DFT results

Task: estimate the the study of doping limits (r2SCAN, against HSE06's band edges) result for chalcopyrite ZnSnAs2 (I-42d).
Answer: Fermi-level limit for hole doping, measured upward from the top of the valence band -0.25 eV and n-type Fermi-level limit below EC -0.41 eV

Task: estimate the r2SCAN+rVV10 result for the orthorhombic AgInS₂ (2 1 0) surface (remark: perhaps lowered by a distortion).
Answer: specific surface energy 0.61 J/m2

Task: estimate the the study of doping limits (r2SCAN, against HSE06's band edges) result for HgNa₂O₄Si (Pc).
Answer: Fermi-level limit for hole doping, measured upward from the top of the valence band 1.17 eV and n-type Fermi-level limit below EC 0.63 eV

Task: estimate the r2SCAN+rVV10 result for Cs₂O₇Sc₄ (P-31m).
Answer: density ρ 4.70 g cm⁻³, energy above the convex hull of competing phases 60 meV atom⁻¹ and E_coh 6.24 eV atom⁻¹

Q: What does r²SCAN give for the neutral gallium vacancy (V_Ga) in AlFeGaSe₄ (P222) (Ga-rich)?
A: The formation energy is 2.86 eV.

Task: estimate the r2SCAN+rVV10 result for As₆S₅ (P1).
Answer: rigidity modulus 6 GPa and modulus of elasticity 17 GPa

Q: What does r2SCAN+rVV10, without spin-orbit coupling, over all directions give for Ge₂O₆Si (C2/m)?
A: The CBM effective mass is 0.36 m₀.

Task: estimate the r2SCAN+rVV10 result for Al₄GaKN₄O₂ (I-4m2).
Answer: volume per atom 11.4 Å³ per atom

Q: What does r2SCAN+rVV10 give for O₄TiV (Pmm2) (remark: the magnetic order is undecided)?
A: The net magnetization is 0.17 μB per atom.

Q: What does r²SCAN give for C₃Nb₄Sn₂ (P-3m1)?
A: The heat of formation is -0.46 eV atom⁻¹.

Q: What does r²SCAN give for ZrTiSi (P4/nmm)?
A: The rigidity modulus is 77 GPa and the modulus of elasticity is 194 GPa.

Q: What does r²SCAN give for Cu₅O₁₂PbPt₂ (Pn-3)?
A: The density ρ is 8.96 g cm⁻³, the energy above the convex hull of competing phases is 43 meV atom⁻¹, the E_coh is 4.09 eV atom⁻¹ and the Fermi-level density of states is 0.34 per eV per atom.

Task: estimate the r²SCAN result for the (001) surface of Zr4N5H (I4).
Answer: specific surface energy 1.45 J/m2

Task: estimate the r²SCAN result for Cu₃NdNi₄O₁₂ (R-3).
Answer: rigidity modulus 64 GPa and modulus of elasticity 173 GPa

Task: estimate the r2SCANh result for TlAg12Ga5B6O24 (C2).
Answer: calculated energy gap including spin-orbit interaction 1.38 eV, density ρ 6.96 g cm⁻³ and energy above the convex hull of competing phases 80 meV atom⁻¹

Task: estimate the r²SCAN result for CaHf8O17 (R3).
Answer: density ρ 9.72 g cm⁻³, energy above the convex hull of competing phases 60 meV atom⁻¹ and E_coh 7.61 eV atom⁻¹